At the hybrid DFT (HSE06) level, LaAgSn2Te4 (P2/m) shows a theoretical E_g^dir of 1.14 eV, a theoretical E_gap with SO coupling of 0.69 eV and a theoretical minimum vertical band gap in the presence of SOC of 0.96 eV. At the hybrid DFT (HSE06) level, Np2Br3Cl3 (P-6) shows a theoretical E_g^dir of 3.72 eV. At the hybrid DFT (HSE06) level, GeBr3Cl (Pmn21) shows a theoretical E_g^dir of 4.42 eV and a theoretical E_gap with SO coupling of 4.33 eV. According to hybrid DFT (HSE06), Ba2CrNbS6 (C2/m) has a theoretical E_g^dir of 1.29 eV. According to hybrid DFT (HSE06), FeGeS (P21/c) has a theoretical E_g^dir of 1.49 eV and a theoretical E_gap with SO coupling of 1.45 eV. At the DFT (r2SCAN) level, SrAg2F8 (I-4) shows a theoretical E_g^dir of 2.21 eV. At the hybrid DFT (HSE06) level, RbFeSe2 (C2/c) shows a theoretical E_g^dir of 2.31 eV. At the hybrid DFT (HSE06) level, Cs2H3AsSeO8 (P-1) shows a theoretical E_g^dir of 6.14 eV and a theoretical E_gap with SO coupling of 6.08 eV. At the hybrid DFT (HSE06) level, W2O3(PO4)2 (P21/m) shows a theoretical E_g^dir of 3.86 eV, a theoretical E_gap with SO coupling of 3.82 eV and a theoretical minimum vertical band gap in the presence of SOC of 3.85 eV. According to hybrid DFT (HSE06), LiYPaS4 (Imma) has a theoretical E_g^dir of 1.59 eV. According to hybrid DFT (HSE06), BaAlTaO5 (C2/c) has a theoretical E_g^dir of 5.30 eV, a theoretical E_gap with SO coupling of 5.20 eV and a theoretical minimum vertical band gap in the presence of SOC of 5.25 eV. According to hybrid DFT (HSE06), NiAs-type MgSe has a theoretical E_g^dir of 3.38 eV, a theoretical E_gap with SO coupling of 3.21 eV and a theoretical minimum vertical band gap in the presence of SOC of 3.24 eV. In experiments on MgSe (zincblende, F-43m), the band gap is 4.0 eV. At the hybrid DFT (HSE06) level, SrSn4Se6 (P1) shows a theoretical E_g^dir of 1.60 eV, a theoretical E_gap with SO coupling of 1.35 eV and a theoretical minimum vertical band gap in the presence of SOC of 1.56 eV. At the hybrid DFT (HSE06) level, AlF3 (Pm-3m) shows a theoretical E_g^dir of 10.95 eV and a theoretical E_gap with SO coupling of 10.11 eV. In the lab, AlF3 (R-3c) shows a band gap of 11.0 eV (approximate value). At the DFT (r2SCAN) level, K2NaThF8 (Pmmm) shows a theoretical E_g^dir of 2.13 eV and a theoretical E_gap with SO coupling of 2.00 eV. At the hybrid DFT (HSE06) level, CoSbP (P21/c) shows a theoretical E_g^dir of 0.91 eV, a theoretical E_gap with SO coupling of 0.28 eV and a theoretical minimum vertical band gap in the presence of SOC of 0.92 eV. According to hybrid DFT (HSE06), C13H12Br2N2OZn (P-1) has a theoretical E_g^dir of 3.27 eV and a theoretical E_gap with SO coupling of 3.25 eV. At the hybrid DFT (HSE06) level, C8H12O4 (P-1) shows a theoretical E_g^dir of 6.16 eV and a theoretical E_gap with SO coupling of 6.16 eV. According to hybrid DFT (HSE06), Li4Be3(PO4)3Br sodalite has a theoretical E_g^dir of 7.51 eV, a theoretical E_gap with SO coupling of 7.37 eV and a theoretical minimum vertical band gap in the presence of SOC of 7.37 eV. At the r2SCAN+rVV10 level, CsAlS3 (Cc) shows a theoretical E_g^dir of 2.92 eV. According to hybrid DFT (HSE06), W2MoTe2Se4 (P3m1) has a theoretical E_g^dir of 0.81 eV, a theoretical E_gap with SO coupling of 0.49 eV and a theoretical minimum vertical band gap in the presence of SOC of 0.49 eV. At the hybrid DFT (HSE06) level, NaTlAl2Cl8 (R-3) shows a theoretical E_g^dir of 6.63 eV, a theoretical E_gap with SO coupling of 6.02 eV and a theoretical minimum vertical band gap in the presence of SOC of 6.02 eV. At the hybrid DFT (HSE06) level, Ba2Tb2Cu2Ti2O11 (P4/mmm) (remark: 4f levels left out) shows a theoretical E_g^dir of 3.37 eV. According to hybrid DFT (HSE06), C8H20Cu3N2O14P4 (P-1) has a theoretical E_g^dir of 4.11 eV.